A (010) slab of GaRbP (space group C2/m) (5.9 Å film) was studied in N12-SX, where its calculated band gap equals 0.74 eV. Within r²SCAN+rVV10, a (100) slab of AuLaO3 (space group P21/m) (7.6 Å film) is found to have a calculated band gap of 2.02 eV. The (001) surface of LiCdBO3 (space group P-1) (11.0 Å film) was studied in HSE, where its calculated band gap equals 4.32 eV. Within GGA-PBEsol, a (001) slab of BiZr8 (space group I4/mmm) (8.4 Å film) is found to have a calculated band gap of 0.00 eV.